Calculated properties

An O atom (bonded to 1 In, 1 Ga and 2 Zn at 1.88 to 2.16 Å) in low-density amorphous InGaZnO₄ (5.24 g/cm³) (defect-free quenched configuration #7) was studied in r2SCAN with semicore states (remark: such values missed their lab check; a learned potential made the glass), where its quadrupole coupling C_Q of ¹⁷O equals 2.38 MHz.